When a defect pair of Mn at the Ga position and a F interstitial (Mn_Ga–F_i) in hexagonal GaN (charge -1, spin 2, about Cs symmetry, nucleus: Ga with 4 N at 1.89 to 1.96 Å, 3.23 Å from the atom with the most spin, mean of 2 alike) is calculated with DFT-HSE06 (remark: the isotropic part lacks core polarization), the A_iso(⁶⁹Ga) is 8.84 MHz and the dipolar hyperfine coupling T(⁶⁹Ga) (A∥ = A_iso + 2T) is 0.73 MHz.